Calculated properties

compound  functional  remark  result
Im-3m Ta (110)/Cmce P (010)  r2SCAN+rVV10  this method failed a lab check: work of separation  W_sep 3.22 J/m2
F-43m InSb (110)/Cmc2_1 ZrGeTe4 (010) heterostructure  r2SCAN+rVV10 with HSE06 band edges  -  valence band offset E_v(InSb) − E_v(ZrGeTe4) -0.43 eV; conduction band offset E_c(InSb) − E_c(ZrGeTe4) -0.98 eV
Pnma SrRuO3(010) on I-42m Cu2WS4(001)  r2SCAN+rVV10  this method failed a lab check: work of separation  W_sep 1.26 J/m2
ZrSi2/CdS (0001) stack  r²SCAN  -  interface energy per unit area -0.92 J/m2
a-Si0.7Sc0.3O1.85 on 4H-SiC  r2SCAN with hybrid band edges  a learned potential made the glass; this method failed a lab check: barrier for electrons  conduction band offset (CBO, Si0.7Sc0.3O1.85 relative to 4H-SiC) 2.354 eV
Fm-3m ErAs (100)/Immm Nb3B4 (001)  r2SCAN+rVV10  -  W_sep 2.35 J/m2; shortest interatomic distance across the interface 2.65 Å; CPD -0.01 eV
Ru/ZnO (0001) stack  r²SCAN  -  interface energy per unit area 2.53 J/m2
Nb3In/diamond (100) stack  r2SCAN with HSE06 band edges  this method failed its lab check  Schottky barrier Φ_n 3.87 eV; Schottky barrier Φ_p 1.43 eV